Simulation summary

Q: What does r2SCAN give for the (10-11) facet of ThGa3 intermetallic in P6_3/mmc?
A: The workfunction is 4.06 eV.